Task: estimate the a learned potential, on a structure that the potential relaxed and DFT didn't result for Fe3V2O8 in P63mc.
Answer: volume by a learned potential, on a structure that it relaxed and DFT didn't 10.51 Å³ per atom, formation energy by a learned potential, on a structure that it relaxed and DFT didn't -2.005 eV per atom and energy above rivals by a learned potential, on a structure that it relaxed and DFT didn't 82 meV per atom

Task: estimate the a learned potential, on a structure that the potential relaxed and DFT didn't result for NiMgLa3SrO8 in Amm2.
Answer: volume by a learned potential, on a structure that it relaxed and DFT didn't 13.03 Å³ per atom, formation energy by a learned potential, on a structure that it relaxed and DFT didn't -3.146 eV per atom and energy above rivals by a learned potential, on a structure that it relaxed and DFT didn't -11 meV per atom

Q: What does a learned potential, on a structure that the potential relaxed and DFT didn't give for Cs2CoO2 in Cc?
A: The volume by a learned potential, on a structure that it relaxed and DFT didn't is 23.55 Å³ per atom, the formation energy by a learned potential, on a structure that it relaxed and DFT didn't is -1.340 eV per atom and the energy above rivals by a learned potential, on a structure that it relaxed and DFT didn't is 32 meV per atom.

Q: What does a learned potential, on a structure that the potential relaxed and DFT didn't give for Cu3K2O4 in C2/m?
A: The volume by a learned potential, on a structure that it relaxed and DFT didn't is 15.69 Å³ per atom, the formation energy by a learned potential, on a structure that it relaxed and DFT didn't is -1.012 eV per atom and the energy above rivals by a learned potential, on a structure that it relaxed and DFT didn't is 42 meV per atom.

Q: What does a learned potential, on a structure that the potential relaxed and DFT didn't give for CaHg2 in I4/mmm?
A: The volume by a learned potential, on a structure that it relaxed and DFT didn't is 24.07 Å³ per atom, the formation energy by a learned potential, on a structure that it relaxed and DFT didn't is -0.519 eV per atom and the energy above rivals by a learned potential, on a structure that it relaxed and DFT didn't is 41 meV per atom.
As measured, CaHg2 (phase not stated) has a formation enthalpy of -169 kJ/mol, or -0.584 eV/atom (298 K, Knudsen effusion mass spectrometry).

Q: What does a learned potential, on a structure that the potential relaxed and DFT didn't give for BiNaGe2O6 in R-3?
A: The volume by a learned potential, on a structure that it relaxed and DFT didn't is 12.74 Å³ per atom, the formation energy by a learned potential, on a structure that it relaxed and DFT didn't is -1.770 eV per atom and the energy above rivals by a learned potential, on a structure that it relaxed and DFT didn't is 76 meV per atom.

Q: What does a learned potential, on a structure that the potential relaxed and DFT didn't give for BiLi3O4 in C2/m?
A: The volume by a learned potential, on a structure that it relaxed and DFT didn't is 9.99 Å³ per atom, the formation energy by a learned potential, on a structure that it relaxed and DFT didn't is -1.691 eV per atom and the energy above rivals by a learned potential, on a structure that it relaxed and DFT didn't is 21 meV per atom.

Task: estimate the a learned potential, on a structure that the potential relaxed and DFT didn't result for Al4Ga5Pd2Y3 in Immm.
Answer: volume by a learned potential, on a structure that it relaxed and DFT didn't 18.21 Å³ per atom, formation energy by a learned potential, on a structure that it relaxed and DFT didn't -0.729 eV per atom and energy above rivals by a learned potential, on a structure that it relaxed and DFT didn't 30 meV per atom

Q: What does a learned potential, on a structure that the potential relaxed and DFT didn't give for AuTm2 in P-62m?
A: The volume by a learned potential, on a structure that it relaxed and DFT didn't is 24.73 Å³ per atom, the formation energy by a learned potential, on a structure that it relaxed and DFT didn't is -0.564 eV per atom and the energy above rivals by a learned potential, on a structure that it relaxed and DFT didn't is 59 meV per atom.

Q: What does a learned potential, on a structure that the potential relaxed and DFT didn't give for Al2BaB2O7 in Pmn21?
A: The volume by a learned potential, on a structure that it relaxed and DFT didn't is 10.84 Å³ per atom, the formation energy by a learned potential, on a structure that it relaxed and DFT didn't is -3.205 eV per atom and the energy above rivals by a learned potential, on a structure that it relaxed and DFT didn't is 24 meV per atom.

Q: What does a learned potential, on a structure that the potential relaxed and DFT didn't give for Zr2Tm2O5Te2 in I4/mmm?
A: The volume by a learned potential, on a structure that it relaxed and DFT didn't is 19.26 Å³ per atom, the formation energy by a learned potential, on a structure that it relaxed and DFT didn't is -3.089 eV per atom and the energy above rivals by a learned potential, on a structure that it relaxed and DFT didn't is 91 meV per atom.

Task: estimate the a learned potential, on a structure that the potential relaxed and DFT didn't result for AlBeCo in I4mm.
Answer: volume by a learned potential, on a structure that it relaxed and DFT didn't 10.51 Å³ per atom, formation energy by a learned potential, on a structure that it relaxed and DFT didn't -0.346 eV per atom and energy above rivals by a learned potential, on a structure that it relaxed and DFT didn't 120 meV per atom

Q: What does a learned potential, on a structure that the potential relaxed and DFT didn't give for Sc7As9 in I4/mmm?
A: The volume by a learned potential, on a structure that it relaxed and DFT didn't is 19.76 Å³ per atom, the formation energy by a learned potential, on a structure that it relaxed and DFT didn't is -1.223 eV per atom and the energy above rivals by a learned potential, on a structure that it relaxed and DFT didn't is 112 meV per atom.

Task: estimate the a learned potential, on a structure that the potential relaxed and DFT didn't result for FeCsSO5 in C2.
Answer: volume by a learned potential, on a structure that it relaxed and DFT didn't 19.89 Å³ per atom, formation energy by a learned potential, on a structure that it relaxed and DFT didn't -1.796 eV per atom and energy above rivals by a learned potential, on a structure that it relaxed and DFT didn't 106 meV per atom

Q: What does a learned potential, on a structure that the potential relaxed and DFT didn't give for Co2K2CsO5 in R32?
A: The volume by a learned potential, on a structure that it relaxed and DFT didn't is 17.23 Å³ per atom, the formation energy by a learned potential, on a structure that it relaxed and DFT didn't is -1.411 eV per atom and the energy above rivals by a learned potential, on a structure that it relaxed and DFT didn't is 59 meV per atom.

Task: estimate the a learned potential, on a structure that the potential relaxed and DFT didn't result for Li9Ge2 in Amm2.
Answer: volume by a learned potential, on a structure that it relaxed and DFT didn't 16.49 Å³ per atom, formation energy by a learned potential, on a structure that it relaxed and DFT didn't -0.274 eV per atom and energy above rivals by a learned potential, on a structure that it relaxed and DFT didn't 32 meV per atom